At the r2SCAN+rVV10 level, a t-ZrO<sub>2</sub> (110) slab in vacuum (P42/nmc, 6 cation layers) (orientation referred to a 3.6 Å × 3.6 Å × 5.2 Å cell, 1×2 periodic cell, uncovered faces, symmetry kept fixed) (remark: not checked against measurements; keeps its phase only while its symmetry is held) shows a mean bond length in cation plane 1 from each surface, averaged over both sides of 2.089 Å, a mean bond length in cation plane 2 from each surface, averaged over both sides of 2.136 Å and a mean bond length in cation plane 3 from each surface, averaged over both sides of 2.164 Å.
At the r2SCAN+rVV10 level, a free-standing (001) film of 6 cation layers cut from tetragonal (P42/nmc) Hf0.5Zr0.5O2 (indexed on a 3.6 × 3.6 × 5.2 Å cell, Hf and Zr in alternate planes, bare) (remark: not checked against measurements) shows a mean bond length in cation plane 1 from each surface, averaged over both sides of 2.049 Å, a mean bond length in cation plane 2 from each surface, averaged over both sides of 2.110 Å and a mean bond length in cation plane 3 from each surface, averaged over both sides of 2.130 Å.
At the r2SCAN+rVV10 level, a c-HfO<sub>2</sub> (111) slab in vacuum (Fm-3m, 5 cation layers) (both faces clean, not allowed to lower its symmetry) (remark: not checked against measurements; keeps its phase only while its symmetry is held) shows a mean bond length in cation plane 1 from each surface, averaged over both sides of 2.182 Å, a mean bond length in cation plane 2 from each surface, averaged over both sides of 2.178 Å and a mean bond length in cation plane 3 from each surface, averaged over both sides of 2.184 Å.
According to r2SCAN+rVV10, a free-standing rutile (P42/mnm) TiO<sub>2</sub>(110) slab with 6 cation layers (before adsorption) (remark: not checked against measurements) has a mean bond length in cation plane 1 from each surface, averaged over both sides of 1.916 Å, a mean bond length in cation plane 2 from each surface, averaged over both sides of 1.941 Å and a mean bond length in cation plane 3 from each surface, averaged over both sides of 1.947 Å.